bond-breaking step MoO₂I₂* → MoO₂I* + I* on hydrogen-precovered molybdenum (110), 10.7 H nm⁻², cell cross-section 1.12 nm^2 / harmonic transition-state theory on RPBE//rev-vdW-DF2 (remark: may be too fast, as any rise to the separated fragments isn't counted) / base-10 logarithm of the reaction probability per incident gas molecule at 300 °C, if not blocked by the layer: 0.0
AuAl₂ (purple plague) (Fm-3m), K in solid solution, Δμi ≤ 0 and vacancy E_f ≥ 0 as the only bounds on the rich limits, no limits from other compounds / RPBE on r²SCAN geometries (remark: the same calculation in r2SCAN missed its lab check; may not be converged with the cell's size; this route is in doubt) / equilibrium Ea for Al-vacancy-assisted diffusion from the ground-state site, Au-rich: 0.64 eV / Al-rich equilibrium activation enthalpy of diffusion via V_Al, with its most stable site as the zero of energy: 1.27 eV
hexagonal lanthanum oxide, manganese replacing lanthanum (Mn_{La}), charge +2, spin 1, about C3v symmetry, nucleus: La with 7 O at 2.35 to 2.73 Å, 4.03 Å from the atom with the most spin, mean of 6 alike / r²SCAN on HSE06 geometries (remark: hardly checked against measurements for such a metal; the isotropic part lacks core polarization) / ¹³⁹La isotropic hyperfine coupling constant: 0.80 MHz / ¹³⁹La dipolar hyperfine term A_dip (A∥ = A_iso + 2A_dip): -0.35 MHz
4H-silicon carbide, chlorine–nitrogen complex (Cl_{C}–Nᵢ), 4H polytype, charge -1, spin 1/2, on the hexagonal site of C, about Cs symmetry, nucleus: C with 4 Si at 1.83 to 1.90 Å, 1.9 Å from the atom with the most spin, mean of 3 alike / HSE06 hybrid DFT / carbon-13 contact hyperfine coupling: 54.1 MHz / ¹³C anisotropic hyperfine parameter b (A∥ = a + 2b): 4.62 MHz / ∫(ρ↑ − ρ↓) dV over the atom's Voronoi cell: 0.058 electrons / s-orbital spin population in the atom's PAW sphere: 0.008 electrons / site-projected net spin of p character (PAW sphere): 0.024 electrons
AlH(CH₃)₂ adsorbed on (111)-oriented, Al/Sc-terminated Al₃Sc after prior adsorption of 8.6 Cl atoms per nm², cell cross-section 1.16 nm^2 / optB88-vdW//rev-vdW-DF2 (remark: the same calculation in rev-vdW-DF2 missed its lab check on clean surfaces; an adsorbed state may be short-lived; it binds differently on the clean surface) / ΔE_ads relative to the clean surface (positive = weaker adsorption): 0.22 eV
gas-phase reaction WMeF5 → WF5 + Me / a collision-limit estimate on r²SCAN-D4//PBE0-D3(BJ) (remark: not checked against measurements) / log10 of an upper bound on the high-pressure rate constant in s⁻¹ at 300 °C: -0.2 / log10 of an upper bound on the high-pressure rate constant in s⁻¹ at 400 °C: 2.5
NH₃* → NH₂* + H* on Ru(0001) precovered with 1.3 cod nm⁻², 1.59 nm² cell, cod: 1,5-cyclooctadiene / harmonic transition-state theory on RPBE//rev-vdW-DF2 (remark: any barrier to entering the layer is left out) / base-10 logarithm of the reaction probability per incident gas molecule at 300 °C, if not blocked by the layer: -9.4
H interstitial in amorphous In-Hf-Zn-O (In:Hf:Zn = 3:1:2), 145-atom model no. 5, EF = E_CBM, chemical potential from ½H₂ / HISS (remark: a learned potential made the glass; not checked against measurements) / formation energy of the most favorable site in the +1 charge state: -0.49 eV / minimum formation energy across sites in the -1 charge state, excluding non-hydride configurations at -1: 0.13 eV
amorphous In-Ga-Zn oxide (In:Ga:Zn = 3:1:2), O atom (bonded to 3 In and 1 Ga; 3.96 Å from the defect) at an O vacancy with one H 2.1 Å away (charge -1; as H on metal; the missing O was bonded to 3 In; the metals nearest to the vacant site are In at 1.8 Å, In at 2.1 Å, In at 2.5 Å, In at 3.7 Å and In at 3.7 Å) / LAK on r²SCAN geometries (remark: such values missed their lab check; a learned potential made the glass; the structure isn't a minimum in HSE06; it may ionize in a larger cell; metals trap two of the electrons, and in HSE06 such forms are almost never as stable as charge +1) / ¹⁷O QCC (C_Q): -2.04 MHz
shorted FeCAP made of (111)-oriented Pca21 Hf₀.₅Zr₀.₅O₂ and Ru(0001) electrodes, 6 cation planes thick, ordered alloy, hcp Ru strained to fit the film, abrupt single-domain model, polarization counted from cubic fluorite, with Zn in place of all the outermost cations and 1 O removed for each outermost cation at its top interface, polarized away from the top interface, at the interface that the polarization points toward / r²SCAN+rVV10 (remark: not checked against measurements) / d_int (last cation plane of the film to first plane of the electrode): 2.85 Å / rumpling of the electrode's first atomic plane: 0.17 Å / Bader charge per unit area of the electrode half nearer the interface: -0.46 e/nm² / mean O Bader charge (outermost O sites of the film): -1.28 e / furthest extent of the film's oxygen beyond its last cation layer towards the electrode: 0.83 Å
α-cristobalite SiO2(101) with 4.9 single silanols per nm², band of the antisymmetric Si-O stretch of O bonded to two Si (one mode per cell) at the reacting site before the step O-SiMe3* + SiCl4 → O-SiCl3* + SiMe3Cl (earlier: SiMe3(NMe2) binds at O-H and loses NMe2 as HNMe2), 1.6 nm² cell / DFT (PBEsol) (remark: such values missed their lab check in r2SCAN+rVV10) / ω_harm: 1056 cm⁻¹
non-crystalline In-Ga oxide of metal composition In:Ga = 1:5, Ga atom (bonded to 4 O; 3.67 Å from the defect) at interstitial H (charge -1; as H on metal; nearest metals Ga at 1.5 Å, Ga at 2.6 Å, Ga at 2.7 Å, In at 2.8 Å and Ga at 3.1 Å) / r2SCAN meta-GGA (remark: not checked against measurements; a learned potential made the glass; usually not the lowest form at this charge; includes a lasting rearrangement of the glass; without the cell's charged background, about 0.2 eV higher per unit of positive charge; with the core hole its sign may differ) / Ga 1s binding energy shift in the initial-state approximation, relative to the Ga mean in the pristine film: -0.28 eV / Ga 1s binding energy shift in the initial-state approximation, relative to the same atom without the defect: 0.03 eV
zinc-blende indium phosphide, antisite phosphorus on the indium sublattice (P_{In}), μ_tot(q = +2) = 0 μB, μ_tot(q = +1) = 1 μB / HSE06 hybrid DFT / mass-weighted lattice relaxation ΔQ between the +2 and +1 charge states: 3.73 amu^½ Å / largest atomic displacement between the +2 and +1 charge states: 0.28 Å
β-Si₃N₄(0001) at surface densities of 6.0 F nm⁻² and 6.0 NH nm⁻², etch step (*N)2SiF2 + HF(g) + HF(g) → (*N)SiF3 + *NH + HF(g) (HF breaking the Si-N back bond, with a second HF as the proton's relay; once the site has reacted with 1 HF; the site also has a dative bond to *NH2), supercell cross-section 1.50 nm² / rev-vdW-DF2//r²SCAN+rVV10 (remark: r2SCAN+rVV10 missed its lab check on barriers; a higher saddle may lie on the way; a lower path may exist; other bonds change too) / E(TS) − E(adsorbed products): 2.30 eV
AlF₂(ads) → AlF(ads) + F(ads) on Al-terminated D023-ZrAl₃(110) / r²SCAN+rVV10//rev-vdW-DF2 (remark: this method puts whole depositions too far uphill) / reaction energy at infinite separation of the adsorbed species: 0.28 eV
baddeleyite-type hafnium oxide, sulfur–tungsten complex (S_{O}–W_{Hf}), charge 0, spin 1, on the O site with 3 Hf at a mean 2.08 Å, about C1 symmetry, nucleus: O with 1 W at 2.10 Å and 3 Hf at 2.13 to 2.25 Å, 2.1 Å from the atom with the most spin / PBEsol on HSE06 geometries / isotropic ¹⁷O HFCC: -0.58 MHz / ¹⁷O anisotropic hfi parameter (A∥ − a)/2: -2.84 MHz / nuclear quadrupole coupling constant of ¹⁷O: -1.46 MHz / ∫(ρ↑ − ρ↓) dV over the atom's Voronoi cell: 0.077 electrons
zinc-blende gallium arsenide, tin–vacancy complex (Sn_{Ga}–Va_{Ga}), charge 0, spin 1, about Cs symmetry, nucleus: As with 3 Ga at 2.44 to 2.46 Å, with the most spin / HSE06 hybrid DFT (remark: probably depends on the cell's size; the isotropic part lacks core polarization; in a test radical the isotropic part was over 25% off the all-electron value) / ⁷⁵As hyperfine principal component A1 (ordered by increasing magnitude): 114 MHz / principal HFCC A(⁷⁵As), intermediate in magnitude: 119 MHz / principal HFCC A(⁷⁵As), greatest in magnitude: 314 MHz
SiH3N(CH3)2 adsorbed on Si-terminated tetragonal MoSi2(112) precovered with 3.6 (Cp) per nm², cell cross-section 1.65 nm^2 / rev-vdW-DF2 (remark: this method missed its lab check on clean surfaces; the search may have missed a lower arrangement of the layer; the clean surface's cell may differ in width; it binds differently on the clean surface) / ΔE_ads relative to the clean surface (positive = weaker adsorption): 0.89 eV
silver interstitial in amorphous SiBCN with 8% hydrogen, lowest-energy site per supercell, averaged over supercells / PBEsol on r²SCAN geometries (remark: not checked against measurements; the glass is a bond-switching model; the guest binds to a flaw of the glass in some cells; a charge between them is left out, as it didn't stay on the guest) / E(+/-) - E_VBM: 1.03 eV
Cu(111) clean surface, reaction TaCl5 → TaCl4* + Cl* (dissociative adsorption), periodic surface cell, 0.88 nm² / r²SCAN+rVV10 (remark: this method missed its lab check on barriers) / activation barrier from the adsorbed state: 0.20 eV / apparent activation energy (TS relative to the separated reactants): -1.41 eV / activation energy of the reverse reaction: 0.42 eV / overall energy barrier (largest rise from any state to a later one): 0.20 eV
HfF₄(-111), reaction Hf(C2H5)2* + F* + Zn(C2H5)2(g) → Hf(C2H5)3* + ZnF(C2H5)(g) at a top Hf atom (originally bonded to 6 F), 1.78 nm^2 surface supercell / ωB97M-V//r²SCAN+rVV10 (remark: not checked against measurements) / ΔE_rxn for the ligand-uptake step: 1.95 eV
N-incorporated SiO₂ on the polar surfaces of 4H-SiC, Si atom (bonded to 1 F at 1.60 Å and 3 C at 1.88 Å; bonded to the added F; 0.8 Å into the 4H-SiC from the interface at the Si face (0001) of 4H-SiC) at a Si dangling bond (backed by three C) with added F (charge 0; at the interface at the Si face (0001) of 4H-SiC) in a stack / HSE06 hybrid DFT (remark: one small model of the interface) / Si IAO charge (ground state): 1.35 e
gaseous NiF(iPr-amd), name: (N,N'-diisopropylacetamidinato)fluoronickel / PBE0-D3(BJ)//ωB97X-D3(BJ) (remark: not checked against measurements; a ground state's spin is unsure) / adiabatic ionisation potential (AIP): 7.43 eV
non-crystalline In-Zn oxide of metal composition In:Zn = 5:1, Zn atom (bonded to 4 O; 3.54 Å from the defect) at interstitial H (charge +1; as a hydroxyl; nearest metals Zn at 2.5 Å, In at 2.6 Å, In at 2.7 Å, In at 2.9 Å and In at 3.1 Å) / r2SCAN meta-GGA (remark: such values missed their lab check; a learned potential made the glass) / zinc-67 quadrupolar coupling C_Q: 19.3 MHz / asymmetry parameter of the nuclear quadrupole interaction: 0.23
non-crystalline Ga-Zn oxide of metal composition Ga:Zn = 5:1, O atom (bonded to 2 Ga and 1 Zn at 1.87 to 1.98 Å), non-defective cell, melt-quench realization 8 / r²SCAN with semicore states (remark: such values missed their lab check; a learned potential made the glass) / ¹⁷O QCC (C_Q): -2.83 MHz
ZrO₂ with the monoclinic P21/c structure and dual cation substitution by Ge (3.12%) and Sn (3.12%), fully relaxed Zr₃₀GeSnO₆₄ supercell, one special quasi-random structure / HSE06 hybrid DFT (remark: not checked against measurements) / theoretical energy gap (counting any defect levels): 5.20 eV
gas-phase ligand exchange between Hf(CH₃)₃Cl and Al(CH₃)₃ to form Hf(CH₃)₄ and Al(CH₃)₂Cl / ωB97X-D3(BJ) / reaction entropy ΔSr (298 K, 1 bar): -3.2 J/(mol K) / ΣZPE(products) − ΣZPE(reactants): -2.3 kJ/mol
bare Ti(0001), ordered monolayer of the thiol C12H26S (R-SH → RS* + ½ H2, R = dodecyl), 5.39 molecules per nm², 2 per cell / optB88-vdW on rev-vdW-DF2 geometries (remark: this kind of calculation missed its lab check; r2SCAN+rVV10's magnetism here may be an artefact; such changes were mostly too negative; noisy by about 0.05 eV; without spin, though the layer may be magnetic) / work-function modification Δϕ due to the coating: -2.10 eV
non-crystalline Ga-Zn oxide of metal composition Ga:Zn = 1:1, O atom (bonded to 1 Ga and 2 Zn; to 2 Ga and 2 Zn without the defect; 1.90 Å from the defect) at an O vacancy (charge +2; the missing O was bonded to 2 Ga and 1 Zn; nearest metals Ga at 1.9 Å, Zn at 2.0 Å, Ga at 2.7 Å, Ga at 3.3 Å and Zn at 3.4 Å) / r2SCAN meta-GGA (remark: not checked against measurements; a learned potential made the glass; without the cell's charged background, about 0.2 eV higher per unit of positive charge; with the core hole its sign may differ) / O 1s binding energy shift in the initial-state approximation, relative to the O mean in the pristine film: 0.34 eV / O 1s binding energy shift in the initial-state approximation, relative to the same atom without the defect: 0.34 eV
gaseous IrMe, name: methyliridium / binary-encounter-Bethe (BEB) theory on G0W0 levels//ωB97X-D3(BJ) (remark: not checked against measurements) / maximum total electron-impact ionization cross section: 11.2 Å² / electron kinetic energy at the ionisation cross-section peak (E_peak): 66 eV
aqueous [Cd(C6H6O7)(H2O)3], distorted octahedral, singlet, ligand bound by 1 alcohol OH and 2 carboxyl O, protonated at carboxyl O and coordinated alcohol O; ligand, in any protonation state: citrate / ωB97M-V/SMD//B3LYP-D4 with no outer waters / smallest Wiberg bond index for carboxy O atoms bound to Cd: 0.11 / largest Wiberg index of the Cd–O bonds to carboxyl donor atoms: 0.13 / Cd–OH (ligand alcohol) Wiberg bond order: 0.08 / Cd–O(water) Wiberg bond order: 0.11
N_O centre near the interface of Al₂O₃-capped GaN(0001), 1.1 Å into the amorphous Al2O3 from interface 1, the Ga face, (0001), of GaN against Al2O3, at a site bonded to 2 Al + 1 Ga, Fermi level at the VBM of GaN, against N2 molecules and O2 molecules / HSE06 hybrid DFT (remark: one site in one model; includes a wider rearrangement of the stack; not converged with the cell's size; not checked against measurements) / E_form(q = +5): 5.04 eV / E_form(q = +3): 4.25 eV